{"formula": "yttrium scandium selenide (YSc3Se6)", "sg": "P21/m", "case": "Zr_{Sc} center, at (0.71, 0.25, 0.98) on a 2e lattice site", "xc": "DD-RSH-CAM", "(+/0) defect level above the top of the valence band [eV]": 1.29, "(+/0) defect level below the bottom of the conduction band [eV]": 0.03}
{"formula": "SrCu2GeS4", "sg": "P3221", "case": "Sb_{Ge} center", "xc": "r²SCAN with HSE06 band edges", "ZPL (e⁻ capture at q = +1) [eV]": 1.22, "dFC (electron capture, initial charge state +1) [eV]": 0.35, "avg. phonon energy (e⁻ capture at q = +1) [meV]": 38, "Huang–Rhys factor (lower bound) for electron capture in the +1 charge state": 9.2, "classical energy barrier to non-radiative electron capture by the defect in charge state +1 [eV]": 0.55, "vertical emission energy for radiative electron capture by the +1 state [eV]": 0.87}
{"formula": "hafnium zirconium carbide (HfZr5C6)", "sg": "C2/m", "case": "(10-1)-oriented surface, outermost layer HfZr5C6, subsurface HfZr5C6", "xc": "r2SCAN", "electron work function [eV]": 4.06}
{"formula": "beta-trisilicon tetranitride", "sg": "P63/m", "case": "S_{N} center, 2c site (1/3, 2/3, 0.25), most favorable growth conditions for the defect", "xc": "r²SCAN with HSE06 band edges", "E_form at the VBM (q = +1) [eV]": 0.21, "E_form at the VBM (q = 0) [eV]": 4.34, "E_form at the VBM (q = -1) [eV]": 8.11}
{"formula": "silver antimonide (Ag3Sb)", "sg": "Pmmn", "case": "(100)-oriented surface, outermost layer Ag3Sb, subsurface Ag3Sb", "xc": "r2SCAN", "electron work function [eV]": 4.35}
{"formula": "Be2SnGeP4", "sg": "I-4", "case": "Al_{Ge} center, growth conditions most conducive to defect formation", "xc": "r²SCAN with HSE06 band edges", "E_form at the VBM (q = 0) [eV]": 0.76, "E_form at the VBM (q = -1) [eV]": 0.80}
{"formula": "barium calcium platinum boride (Ba2CaPt7B2)", "sg": "R-3m", "case": "(0001)-oriented surface, outermost layer a half layer of Pt, subsurface Ba", "xc": "r2SCAN", "shift of the outer Pt atoms toward the vacuum, relative to the slab midplane [Å]": -0.22}
{"formula": "Sc3MgIn2", "sg": "C2/m", "case": "(11-4) surface, ending in Sc3MgIn2 over Sc3MgIn2", "xc": "r2SCAN", "electron work function [eV]": 3.88}
{"formula": "B-type scandium(III) oxide", "case": "self-trapped hole", "xc": "r2SCAN", "polaron binding energy [eV]": 0.45, "height of the level above the top of the valence band [eV]": 1.73, "lattice distortion energy [eV]": 1.28}
{"formula": "silver gallium aluminum telluride (Ag2GaAlTe4)", "sg": "I-4", "case": "Si_{Ga} center, growth conditions most conducive to defect formation", "xc": "r²SCAN+rVV10 with HSE06 band edges", "remark": "further charges may be stable", "formation energy (EF = Eg/2) [eV]": 0.75}
{"formula": "KSi2P3", "sg": "C2/c", "case": "Cr_{Si} center, frac. coords [0.22, 0.44, 0.63], Wyckoff symbol 8f", "xc": "HSE06", "(+/0) defect level above the top of the valence band [eV]": 0.44, "(+/0) defect level below the bottom of the conduction band [eV]": 1.24, "(0/-) defect level above the top of the valence band [eV]": 1.28, "(0/-) defect level below the bottom of the conduction band [eV]": 0.41}
{"formula": "La2Pd4InGa3", "sg": "P-4m2", "case": "(112) surface, ending in Ga over Pd", "xc": "r2SCAN", "surface formation energy [J/m^2]": 1.01}